Crystal; System; Method; Remark; Result
fcc Cu/fcc Rh (001) interface; written bottom/top, 10:9 surface unit cells matched, mismatch strain up to 0.4%, each crystal twisted by 18° from the previous one (close-packed rows); DFT-r2SCAN; an idealized interface; "net Bader charge per area of the lower Cu 1.2 e/nm²; net Bader charge per area of the upper Rh -1.2 e/nm²"
fcc copper(111) electrodes sandwiching roughly 10 Å of melt-quenched Ti2ON; lowest-E of 3 small samples, bottom → top, close-packed rows ∥, leads aligned; DFT-r2SCAN; a learned potential made the glass; "net Bader charge per area of the lower Cu -3.8 e/nm²; net Bader charge per area of the Ti2ON 7.3 e/nm²; net Bader charge per area of the upper Cu -3.5 e/nm²"
fcc Cu/fcc Ir (111) interface; most stable of 3 small samples, stacked bottom to top, 13:12 surface unit cells, max. strain 1.7%, 16° twist between close-packed directions, the two interfacial planes randomly intermixed (~50% of atoms exchanged); DFT-r2SCAN; the mixing is imposed, and needn't be stable; "net Bader charge per area of the lower Cu 4.4 e/nm²; net Bader charge per area of the upper Ir -4.4 e/nm²"
Cu (fcc)/PtAl (B20) interface in the (111)/(001) orientation; written bottom/top, 17:4 surface unit cells matched, mismatch strain up to 1.9%, each crystal twisted by 6° from the previous one (close-packed rows); DFT-r2SCAN; an idealized interface; "net Bader charge per area of the lower Cu -0.9 e/nm²; net Bader charge per area of the upper PtAl 0.9 e/nm²"
the fcc Cu(111) / bcc Mo(001) junction; listed from the bottom up, matched at 9:5 surface cells, strained by up to 1.1%, each crystal's close-packed rows turned from the last one's by 16°; DFT-r2SCAN; an idealized interface; "net Bader charge per area of the lower Cu -3.2 e/nm²; net Bader charge per area of the upper Mo 3.2 e/nm²"
fcc Cu(111)/ZrN(001)/fcc Cu(111) junction with 4 atomic layers of rock-salt ZrN; lowest layer first, 2D unit cells matched 15:8:15, largest strain 1.7%, close-packed atomic rows parallel, two aligned leads; DFT-r2SCAN; an idealized interface; "net Bader charge per area of the lower Cu -2.7 e/nm²; net Bader charge per area of the ZrN 5.5 e/nm²; net Bader charge per area of the upper Cu -2.8 e/nm²"
fcc Cu(111) / Lu-terminated CrB-type LuSi(010) junction; layers bottom-up, 6:2 surface cells, max. strain 3%, close-packed directions parallel; DFT-r2SCAN; an idealized interface; "net Bader charge per area of the lower Cu -3.5 e/nm²; net Bader charge per area of the upper LuSi 3.5 e/nm²"
fcc Cu(111) / Si-terminated fluorite CoSi2(111) junction; written bottom/top, 7:3 surface unit cells matched, mismatch strain up to 1.4%, each crystal twisted by 11° from the previous one (close-packed rows); DFT-r2SCAN; an idealized interface; "net Bader charge per area of the lower Cu -0.5 e/nm²; net Bader charge per area of the upper CoSi2 0.5 e/nm²"
Cu(111)/WSi2(110) heterointerface (fcc Cu, C11b WSi2); layers bottom-up, 3:1 surface cells, max. strain 1.9%, close-packed directions parallel; DFT-r2SCAN; an idealized interface; "net Bader charge per area of the lower Cu -0.8 e/nm²; net Bader charge per area of the upper WSi2 0.8 e/nm²"
fcc copper(111) electrodes sandwiching roughly 5 Å of melt-quenched TaN; lowest-E of 3 small samples, bottom → top, close-packed rows ∥, leads aligned; DFT-r2SCAN; "a learned potential made the glass; the film has reacted with the leads"; "net Bader charge per area of the lower Cu -2.6 e/nm²; net Bader charge per area of the TaN 2.5 e/nm²; net Bader charge per area of the upper Cu 0.1 e/nm²"
fcc Cu(111) / D513 Pd2Al3(11-20) junction; written bottom/top, 20:3 surface unit cells matched, mismatch strain up to 1.1%, each crystal twisted by 13° from the previous one (close-packed rows); DFT-r2SCAN; an idealized interface; "net Bader charge per area of the lower Cu -3.0 e/nm²; net Bader charge per area of the upper Pd2Al3 3.0 e/nm²"
fcc Cu(111) / C54 TiSi2(001) junction; bottom-to-top sequence, commensurate at 13:4 surface unit cells, largest strain 2.4%, close-packed rows of consecutive crystals misoriented by 15°, indexed with a < b < c; DFT-r2SCAN; an idealized interface; "net Bader charge per area of the lower Cu -2.0 e/nm²; net Bader charge per area of the upper TiSi2 2.0 e/nm²"
Cu(111) (A1)/ScAl(110) (CsCl prototype) heterojunction; written bottom/top, 20:7 surface unit cells matched, mismatch strain up to 0.9%, each crystal twisted by 6° from the previous one (close-packed rows); DFT-r2SCAN; an idealized interface; "net Bader charge per area of the lower Cu -6.1 e/nm²; net Bader charge per area of the upper ScAl 6.1 e/nm²"
fcc Cu(111) / Al4-terminated Pnma Al3Ni(011) junction; written bottom/top, 20:2 surface unit cells matched, mismatch strain up to 2.1%, each crystal twisted by 7° from the previous one (close-packed rows); DFT-r2SCAN; an idealized interface; "net Bader charge per area of the lower Cu -5.0 e/nm²; net Bader charge per area of the upper Al3Ni 5.0 e/nm²"
Cu (fcc)/LiAl (B32) interface in the (111)/(110) orientation; written bottom/top, 10:2 surface unit cells matched, mismatch strain up to 1.2%, each crystal twisted by 6° from the previous one (close-packed rows); DFT-r2SCAN; an idealized interface; "net Bader charge per area of the lower Cu -6.0 e/nm²; net Bader charge per area of the upper LiAl 6.0 e/nm²"
fcc Cu(111)/hcp Ru(0001) interface; listed from the bottom up, coherent, strained by up to 3.5%, close-packed rows parallel; DFT-r2SCAN; an idealized interface; "net Bader charge per area of the lower Cu 0.4 e/nm²; net Bader charge per area of the upper Ru -0.4 e/nm²"